formula & space group & case & experimental value & theory & remark & calculated VBM–CBM gap [eV] \\
\hline
In$_{5}$Ba$_{5}$O$_{12}$ & P-1, #2 & - & - & r2SCAN meta-GGA & - & 0.00 \\
AgLaO$_{2}$ & R-3m, #166 & - & - & HSE06 hybrid DFT & - & 4.23 \\
ZrGa$_{8}$Ge$_{3}$Br$_{32}$ & C2/m, #12 & - & - & HSE06 hybrid DFT & - & 0.97 \\
CuAu-type GaInAs$_{2}$ & - & - & Ga0.5In0.5As (alloy, F-43m): band gap 0.75 eV & DD-RSH-CAM with spin-orbit coupling & - & 0.68 \\
wurtzite InSb & - & start: HSE06 & InSb (zincblende, F-43m): band gap 0.18 eV (298 K) & GW (G0W0@HSE06) & - & 0.39 \\
Ag$_{8}$Al$_{7}$O$_{16}$As & P1, #1 & - & - & r²SCANh & - & 2.08 \\
TiSc$_{7}$Au$_{8}$S$_{16}$ & R-3m, #166 & - & - & r²SCANh & - & 1.75 \\
Bi$_{2}$O$_{3}$ & Pccn, #56 & - & Bi2O3 (phase not stated): band gap 2.8 eV (n-type) & HSE06 hybrid DFT & - & 3.19 \\
NbSr$_{2}$O$_{4}$Cl & Pbcm, #57 & - & - & DD-r²SCANH with spin-orbit coupling & - & 7.37 \\
Pd$_{7}$CdSe$_{16}$O$_{40}$ & P-1, #2 & - & - & HSE06+D3 & - & 3.04 \\
GaZnAsS & R3m, #160 & - & - & DD-RSH-CAM with spin-orbit coupling & - & 2.08 \\
AlCsO$_{2}$ & Fd-3m, #227 & - & - & DD-r²SCANH with spin-orbit coupling & - & 8.12 \\
ThSmCN & R3m, #160 & - & - & r2SCAN meta-GGA & 4f levels left out & 0.00 \\
Bi$_{8}$Ge$_{7}$RuTe$_{20}$ & Cm, #8 & - & - & HSE06 hybrid DFT & - & 0.81 \\
YIn(PO4)2 & I-4m2 & - & - & HSE06 hybrid DFT & - & 5.38 \\
L12 Fe3Ni & Pm-3m & - & - & r2SCAN meta-GGA & - & 0.00 \\
Cs2K4Zn2O5 & C2/m & - & - & QSGW & - & 5.53 \\
BaGeP$_{2}$O$_{8}$ & P-3, #147 & - & - & DD-r²SCANH with spin-orbit coupling & - & 8.81 \\
double perovskite HoBa$_{2}$SbO$_{6}$ & - & - & - & HSE06 hybrid DFT & 4f levels left out & 5.72 \\
CuGeAsTe & R3m, #160 & - & - & HSE06 hybrid DFT & - & 0.00 \\
Bi$_{3}$AsTe$_{6}$ & R3m, #160 & - & - & r²SCAN+D4 & - & 0.50 \\
MnMgO$_{3}$ ilmenite & - & - & - & HSE06 hybrid DFT & - & 4.24 \\
Be$_{2}$Si$_{2}$SbP$_{3}$ & C2, #5 & - & - & DD-RSH-CAM with spin-orbit coupling & - & 1.34 \\
AlCdAgTe$_{3}$ & Cm, #8 & - & - & r2SCAN meta-GGA & - & 0.90 \\